Q: What does ωB97M-V/SMD//B3LYP-D4 give for the aqueous cleavage of the Si-O bond of Si(OH)3-OH by water (3 further explicit waters, in pure water, associative path) (remark: this method missed its lab check; in ωB97M-V/SMD it lies below a neighboring minimum, so is no barrier from that side)?
A: The activation free energy from the separated reactants to the first transition state (Si–O bond formation) at 25 °C is 54.7 kJ/mol, the relative Gibbs energy of TS2 (2 H transfers, 25 °C, separated reactants = 0) is 90.8 kJ/mol and the Gibbs free energy of TS3 (2 H transfers) relative to the separated reactants at 25 °C is 90.9 kJ/mol.

Task: estimate the r²SCAN-D4/SMD//B3LYP-D4 result for the wet-etch step in which aqueous F⁻ breaks the Si-Cl bond of Si(SiH3)3-Cl (a model cluster for silicon previously etched with a halogen) (plus 3 explicit H2O, etchant conc. 1 M, proceeding associatively) (remark: this method missed its lab check; no saddle was found, so a constrained structure stands in for it; in ωB97M-V/SMD it lies below a neighboring minimum, so is no barrier from that side).
Answer: activation free energy from the separated reactants to the first transition state (Si–F bond formation) at 25 °C 29.5 kJ/mol

Task: estimate the r²SCAN-D4/SMD//B3LYP-D4 result for the hydrolysis of the Ge–H bond in the germanium cluster model Ge(GeH3)2F–H in aqueous solution (3 additional explicit water molecules, pure water, associative mechanism) (remark: this method missed its lab check; no saddle was found, so a constrained structure stands in for it).
Answer: activation free energy from the separated reactants to the first transition state (Ge–O bond formation) at 25 °C 25.1 kJ/mol

Task: estimate the LC-ωPBE-D3(BJ)/SMD//B3LYP-D4 result for the aqueous cleavage of the Si-O bond of Si(OSiH3)(OH)2-OSiH3 (a cluster model of SiO2) by water (helped by NH4⁺) (plus 3 explicit H2O, etchant conc. 1 M, proceeding associatively) (remark: this method missed its lab check; in ωB97M-V/SMD it lies below a neighboring minimum, so is no barrier from that side).
Answer: activation free energy from the separated reactants to the first transition state (Si–O bond formation) at 25 °C 68.2 kJ/mol and TS3 free energy referenced to the free reactants (H transfer, 25 °C) 81.5 kJ/mol